- ferroelectric Pca2_1 HfO2(001) film sandwiched between Ti-terminated TiN(111) electrodes under short-circuit conditions, 8 cation planes thick, rock-salt TiN strained to fit the film, abrupt single-domain model, polarization counted from cubic fluorite, with 1/2 O added for each outermost cation at its top interface, polarized toward the top interface: RPBE on r2SCAN+rVV10 geometries (remark: the same calculation in HSE06 missed its lab check) electron barrier (interface that the polarization points away from) 1.01 eV, electron barrier (interface that the polarization points toward) 0.84 eV, hole barrier (interface that the polarization points away from) 3.54 eV, hole barrier (interface that the polarization points toward) 3.71 eV
- IrAl(001)/KNbO3(001)/IrAl(001) capacitor (P4mm film, Ir-terminated electrodes) under short-circuit boundary conditions, 16 cation planes thick, ending in NbO2 below and KO above, CsCl-type IrAl strained to fit the film, abrupt single-domain model, polarized toward the top interface, reached by spontaneous reversal from the opposite polarity: PBEsol on r2SCAN+rVV10 geometries (remark: the same calculation in HSE06 missed its lab check; the electrode is strained by up to 6.1%; sensitive to the k-mesh; carriers spilled into the film in r2SCAN+rVV10, so barriers and fields reflect a pinned band edge, not the interface) electron barrier (interface that the polarization points away from) 0.04 eV, electron barrier (interface that the polarization points toward) -0.32 eV, hole barrier (interface that the polarization points away from) 1.51 eV, hole barrier (interface that the polarization points toward) 1.87 eV
- zero-bias MIM junction of FE Hf0.5Zr0.5O2(001) (Pca2_1) with Mo(110) on both sides, 8 cation planes thick, ordered alloy, bcc Mo strained to fit the film, abrupt single-domain model, polarization counted from cubic fluorite, with Al in place of the metal of the electrode's first plane at its top interface, polarized away from the top interface: TASK on r2SCAN+rVV10 geometries (remark: the same calculation in HSE06 missed its lab check; an electrode reconstructed) electron barrier (interface that the polarization points away from) 1.59 eV, electron barrier (interface that the polarization points toward) 1.78 eV, hole barrier (interface that the polarization points away from) 3.74 eV, hole barrier (interface that the polarization points toward) 3.55 eV
- tetragonal BaTiO3(001) thin film (space group P4mm) with platinum (001) top and bottom electrodes shorted together, 17 cation planes thick, ending in TiO2, fcc Pt strained to fit the film, abrupt single-domain model, with Al in place of all the outermost cations at its top interface, polarized toward the top interface, reached by spontaneous reversal from the opposite polarity: r2SCAN+rVV10 (remark: the same calculation in HSE06 missed its lab check; carriers spilled into the film in r2SCAN+rVV10, so barriers and fields reflect a pinned band edge, not the interface) electron barrier (interface that the polarization points away from) 0.33 eV, electron barrier (interface that the polarization points toward) -0.18 eV, hole barrier (interface that the polarization points away from) 1.89 eV, hole barrier (interface that the polarization points toward) 2.40 eV
- Hf0.5Zr0.5O2(001) thin-film capacitor (polar Pca2_1 phase) with ZrN(001) electrodes at zero bias (short circuit), 8 cation planes thick, ordered alloy, rock-salt ZrN strained to fit the film, abrupt single-domain model, polarization counted from cubic fluorite: r2SCAN+rVV10 (remark: the same calculation in HSE06 missed its lab check) electron barrier (interface that the polarization points away from) 1.14 eV, electron barrier (interface that the polarization points toward) 1.14 eV, hole barrier (interface that the polarization points away from) 3.47 eV, hole barrier (interface that the polarization points toward) 3.47 eV
- a shorted capacitor of wurtzite Al0.67Sc0.33N (0001) between Mo(110) electrodes, 8 cation planes thick, ordered alloy with zigzag chains of the rarer cation, bcc Mo strained to fit the film, abrupt single-domain model, with Sc in place of all the outermost cations at its top interface, polarized toward the top interface: PBEsol with a finer k-mesh on r2SCAN+rVV10 geometries (remark: the same calculation in HSE06 missed its lab check) electron barrier (interface that the polarization points away from) 0.78 eV, electron barrier (interface that the polarization points toward) 1.92 eV, hole barrier (interface that the polarization points away from) 2.12 eV, hole barrier (interface that the polarization points toward) 0.98 eV
- short-circuited stack of SrO-terminated SrRuO3(001) bottom electrode, tetragonal P4mm PbTiO3 (001) film and Ag(001) top electrode, 17 cation planes thick, ending in TiO2, cubic perovskite SrRuO3 and fcc Ag strained to fit the film, abrupt single-domain model, polarized away from the top interface: spin-polarized r2SCAN+rVV10 on geometries relaxed without spin (remark: the same calculation in HSE06 missed its lab check; the top electrode is strained by up to 5.0%; sensitive to the k-mesh; carriers spilled into the film in r2SCAN+rVV10, so barriers and fields reflect a pinned band edge, not the interface) electron barrier (interface that the polarization points away from) 0.86 eV, electron barrier (interface that the polarization points toward) -0.37 eV, hole barrier (interface that the polarization points away from) 1.11 eV, hole barrier (interface that the polarization points toward) 2.35 eV
- zero-bias MIM junction of FE Hf0.5Zr0.5O2(111) (Pca2_1) with Ru(0001) on both sides, 6 cation planes thick, ordered alloy, hcp Ru strained to fit the film, abrupt single-domain model, polarization counted from cubic fluorite, with V in place of all the outermost cations and 1/2 O added for each outermost cation at its top interface, polarized toward the top interface: RPBE on r2SCAN+rVV10 geometries (remark: the same calculation in HSE06 missed its lab check; sensitive to spin; the film became distorted at an interface) electron barrier (interface that the polarization points away from) 1.71 eV, electron barrier (interface that the polarization points toward) 2.43 eV, hole barrier (interface that the polarization points away from) 2.41 eV, hole barrier (interface that the polarization points toward) 1.69 eV
- wurtzite Al0.67Sc0.33N(0001) capacitor with short-circuited W(110) electrodes, 8 cation planes thick, ordered alloy with zigzag chains of the rarer cation, bcc W strained to fit the film, abrupt single-domain model, with 2/3 N added for each outermost cation at its top interface, polarized toward the top interface: PBEsol on r2SCAN+rVV10 geometries (remark: the same calculation in HSE06 missed its lab check) electron barrier (interface that the polarization points away from) 0.70 eV, electron barrier (interface that the polarization points toward) 1.71 eV, hole barrier (interface that the polarization points away from) 2.16 eV, hole barrier (interface that the polarization points toward) 1.16 eV
- shorted capacitor of tetragonal (P4mm) PbZr0.5Ti0.5O3 (001) between Ru(0001) electrodes, 11 cation planes thick, ending in PbO, ordered alloy, hcp Ru strained to fit the film, single domain: PBEsol with a finer k-mesh on r2SCAN+rVV10 geometries (remark: the same calculation in HSE06 missed its lab check; an interface reacted) electron barrier (interface that the polarization points away from) 0.66 eV, electron barrier (interface that the polarization points toward) 1.24 eV, hole barrier (interface that the polarization points away from) 1.72 eV, hole barrier (interface that the polarization points toward) 1.14 eV
- tetragonal PbZr0.5Ti0.5O3(001) thin film (space group P4mm) with nickel (001) top and bottom electrodes shorted together, 17 cation planes thick, ending in PbO, ordered alloy, fcc Ni strained to fit the film, single domain: PBEsol with a finer k-mesh on r2SCAN+rVV10 geometries (remark: the same calculation in HSE06 missed its lab check; an interface reacted) electron barrier (interface that the polarization points away from) 1.08 eV, electron barrier (interface that the polarization points toward) 0.92 eV, hole barrier (interface that the polarization points away from) 1.31 eV, hole barrier (interface that the polarization points toward) 1.47 eV
- a shorted capacitor of polar (Pca21) Hf0.5Zr0.5O2 (001) between W(110) electrodes, 8 cation planes thick, ordered alloy, bcc W strained to fit the film, abrupt single-domain model, polarization counted from cubic fluorite, with Sr in place of all the outermost cations and 1 O removed for each outermost cation at its top interface, polarized away from the top interface: TASK on r2SCAN+rVV10 geometries (remark: the same calculation in HSE06 missed its lab check) electron barrier (interface that the polarization points away from) 1.28 eV, electron barrier (interface that the polarization points toward) 2.43 eV, hole barrier (interface that the polarization points away from) 4.07 eV, hole barrier (interface that the polarization points toward) 2.92 eV